According to B2GP-PLYP-D3(BJ)//ωB97X-D3(BJ), the gas-phase dissociative ionization e⁻ + La(OMe) → La + OCH3⁺ (rearranged) + 2 e⁻ (remark: not checked against measurements; spin-contaminated; an atom's spin-orbit lowering may be too small) has a 0 K thermochemical threshold energy of 12.21 eV. At the B2GP-PLYP-D3(BJ)//ωB97X-D3(BJ) level, the gas-phase dissociative electron attachment e⁻ + TaCl4(OSiMe3) → TaCl3(OSiMe3)⁻ + Cl (remark: not checked against measurements) shows a 0 K thermochemical threshold energy of 2.53 eV. At the r²SCAN-D4//ωB97X-D3(BJ) level, the gas-phase dissociative electron attachment e⁻ + TaF4(OSiMe3) → TaF3(OSiMe3) + F⁻ (remark: not checked against measurements) shows a 0 K thermochemical threshold energy of 2.92 eV. At the B2GP-PLYP-D3(BJ)//ωB97X-D3(BJ) level, the gas-phase dissociative electron attachment e⁻ + GaMe(SMe) → GaMe + SMe⁻ (remark: not checked against measurements) shows a 0 K thermochemical threshold energy of 0.12 eV. According to r²SCAN-D4//ωB97X-D3(BJ), the gas-phase electron-impact dissociative ionization ZrCl<sub>2</sub> + e⁻ → Cl⁺ + ZrCl + 2e⁻ (remark: not checked against measurements; a ground state's spin is unsure) has a 0 K thermochemical threshold energy of 18.31 eV. According to ωB97M-V//ωB97X-D3(BJ), the ion-pair process e⁻ + AlH(OH<sub>2</sub>) → [AlH]⁻ + [H<sub>2</sub>O]⁺ + e⁻ (gas phase) (remark: not checked against measurements; a structure keeps a stray imaginary mode) has a 0 K thermochemical threshold energy of 12.79 eV. According to PBE0-D3(BJ)//ωB97X-D3(BJ), dissociative electron capture by gaseous GaCl(OH<sub>2</sub>) to form the GaCl⁻ anion and neutral H<sub>2</sub>O (remark: not checked against measurements) has a 0 K thermochemical threshold energy of 0.03 eV. According to ωB97M-V//ωB97X-D3(BJ), the gas-phase dissociative electron attachment e⁻ + Ni(vtms)(CO)2 → Ni(CO)2⁻ + SiMe3(vinyl) (vtms: vinyltrimethylsilane) (remark: not checked against measurements; the double hybrid and the other functionals disagree) has a 0 K thermochemical threshold energy of 1.01 eV. At the ωB97M-V//ωB97X-D3(BJ) level, the gas-phase dissociative electron attachment e⁻ + Sn(SH)2 → Sn(SH) + SH⁻ (remark: not checked against measurements) shows a 0 K thermochemical threshold energy of 0.81 eV. At the ωB97M-V//ωB97X-D3(BJ) level, the gas-phase electron-impact dissociative ionization MoO<sub>2</sub>F<sub>2</sub> + e⁻ → O⁺ + MoOF<sub>2</sub> + 2e⁻ (remark: not checked against measurements) shows a 0 K thermochemical threshold energy of 19.85 eV. According to ωB97M-V//ωB97X-D3(BJ), the gas-phase dissociative ionization e⁻ + GeMe3(NCO) → GeMe2(NCO) + CH3⁺ + 2 e⁻ (remark: not checked against measurements) has a 0 K thermochemical threshold energy of 13.16 eV. According to PBE0-D3(BJ)//ωB97X-D3(BJ), the gas-phase dissociative ionization e⁻ + AgCl(PMe3) → AgCl + PMe3⁺ + 2 e⁻ (remark: not checked against measurements) has a 0 K thermochemical threshold energy of 9.51 eV. At the B2GP-PLYP-D3(BJ)//ωB97X-D3(BJ) level, the gas-phase dissociative ionization e⁻ + GaMe(tBu) → GaMe + tBu⁺ + 2 e⁻ (remark: not checked against measurements) shows a 0 K thermochemical threshold energy of 7.71 eV. At the ωB97M-V//ωB97X-D3(BJ) level, the gas-phase dissociative ionization e⁻ + RhCp(CO)(PH3) → RhCp(CO) + PH3⁺ + 2 e⁻ (remark: not checked against measurements; a ground state's spin is unsure) shows a 0 K thermochemical threshold energy of 11.74 eV. At the B2GP-PLYP-D3(BJ)//ωB97X-D3(BJ) level, the gas-phase dissociative ionization e⁻ + Co(NMe2) → Co⁺ + NMe2 + 2 e⁻ (remark: not checked against measurements; a ground state's spin is unsure) shows a 0 K thermochemical threshold energy of 9.26 eV. According to r²SCAN-D4//ωB97X-D3(BJ), the gas-phase dissociative ionization e⁻ + BMe2(iPr) → BMe2 + iPr⁺ + 2 e⁻ (remark: not checked against measurements) has a 0 K thermochemical threshold energy of 11.10 eV. At the B2GP-PLYP-D3(BJ)//ωB97X-D3(BJ) level, the gas-phase dissociative electron attachment e⁻ + Sn(allyl)Cl3 → SnCl3 + allyl⁻ (remark: not checked against measurements) shows a 0 K thermochemical threshold energy of 1.81 eV. According to r²SCAN-D4//ωB97X-D3(BJ), the gas-phase ion-pair formation e⁻ + SbH2Ph → SbH2⁻ + Ph⁺ + e⁻ (remark: not checked against measurements) has a 0 K thermochemical threshold energy of 9.52 eV. At the B2GP-PLYP-D3(BJ)//ωB97X-D3(BJ) level, the gas-phase electron-impact dissociative ionization SbCl<sub>2</sub>I + e⁻ → Cl⁺ + SbClI + 2e⁻ (remark: not checked against measurements) shows a 0 K thermochemical threshold energy of 16.12 eV. According to r²SCAN-D4//ωB97X-D3(BJ), the gas-phase ion-pair formation e⁻ + Zn(dmae) → Zn⁺ + dmae⁻ + e⁻ (dmae: 2-dimethylaminoethoxo) (remark: not checked against measurements) has a 0 K thermochemical threshold energy of 9.51 eV. According to PBE0-D3(BJ)//ωB97X-D3(BJ), the gas-phase ion-pair formation e⁻ + Mo(NtBu)2(NH2) → Mo(NtBu)2⁺ + NH2⁻ + e⁻ (remark: not checked against measurements) has a 0 K thermochemical threshold energy of 9.58 eV. According to r²SCAN-D4//ωB97X-D3(BJ), the gas-phase dissociative ionization e⁻ + SiH2Me2 → SiHMe2⁺ + H + 2 e⁻ (remark: not checked against measurements) has a 0 K thermochemical threshold energy of 10.61 eV. According to PBE0-D3(BJ)//ωB97X-D3(BJ), the gas-phase dissociative ionization e⁻ + SiBr(OMe)2 → SiBr(OMe)⁺ + OCH3 + 2 e⁻ (remark: not checked against measurements) has a 0 K thermochemical threshold energy of 11.67 eV. At the B2GP-PLYP-D3(BJ)//ωB97X-D3(BJ) level, the gas-phase dissociative ionization e⁻ + PMe2 → PMe⁺ + CH3 + 2 e⁻ (remark: not checked against measurements) shows a 0 K thermochemical threshold energy of 11.63 eV.